Calculated properties

| compound | system | method | remark | result |
|---|---|---|---|---|
| Fe_Ga near the a-SiO<sub>2</sub>/a-InGaZnO<sub>4</sub> interface | within non-crystalline InGaZnO<sub>4</sub>, 2.6 Å from interface no. 1 | r2SCAN meta-GGA | one site in one model; the glass itself may hold the carrier | Fermi level above the amorphous InGaZnO<sub>4</sub> VBM at which charge states +1 and 0 have equal formation energy 0.46 eV |
| O vacancy with added N near the amorphous Al<sub>2</sub>O<sub>3</sub>/amorphous InGaZnO<sub>4</sub> interface | within non-crystalline Al<sub>2</sub>O<sub>3</sub>, 2.0 Å from interface no. 1 | TASK | one site in one model; a metastable level in HSE06; the defect moves or rebonds away from this site; includes a wider rearrangement of the stack; an unsure charge correction; the same calculation in HSE06 missed its lab check | Fermi level above the amorphous InGaZnO<sub>4</sub> VBM at which charge states +4 and +3 have equal formation energy 1.14 eV |
| Mg_Ga near the a-HfO<sub>2</sub>/a-InGaZnO<sub>4</sub> interface | within non-crystalline InGaZnO<sub>4</sub>, 3.1 Å from interface no. 1 | r2SCAN meta-GGA | one site in one model; the glass itself may hold the carrier; includes a wider rearrangement of the stack; involves a charge at which the stack's own anions bond to each other; the same calculation in HSE06 missed its lab check | Fermi level above the amorphous InGaZnO<sub>4</sub> VBM at which charge states +1 and -1 have equal formation energy 0.64 eV |